Calculated properties

Task: estimate the r2SCAN+rVV10 result for an isolated Cu adatom on 2 ML of pseudomorphic Pd on Ru(0001) (remark: not checked against measurements; the added element's arrangement is assumed).
Answer: lowest-barrier direction's hop activation energy 0.109 eV